Simulation summary

According to r²SCAN, InOI (indium oxyiodide) [Pca21] has a mean electron mass within the layers in r2SCAN of 0.30 mₑ.

At the derived from a calculation of effective masses (r²SCAN on HSE06+D3's structure, without spin-orbit coupling) level, ZnIn2Se4 (zinc indium selenide) [P21/m] shows a mean electron mass within the layers in r2SCAN of 0.14 mₑ.

At the derived from a calculation of effective masses (r²SCAN on HSE06+D3's structure, without spin-orbit coupling) level, GaSeBr [Pnma] shows a mean electron mass within the layers in r2SCAN of 0.29 mₑ.

According to r²SCAN, InOCl [Pmmn] has a mean electron mass within the layers in r2SCAN of 0.32 mₑ.

At the derived from a calculation of effective masses (r²SCAN on HSE06+D3's structure, without spin-orbit coupling) level, I-Cu2WS4 [I-42m] shows a mean electron mass within the layers in r2SCAN of 0.84 mₑ.

According to derived from a calculation of effective masses (r²SCAN on HSE06+D3's structure, without spin-orbit coupling), Zn2P2Se6 (zinc phosphorus triselenide) [P-31c] has a mean electron mass within the layers in r2SCAN of 0.16 mₑ.

According to derived from a calculation of effective masses (r²SCAN on HSE06+D3's structure, without spin-orbit coupling), ZrSe2 (zirconium diselenide) [P-3m1] has a mean electron mass within the layers in r2SCAN of 0.38 mₑ.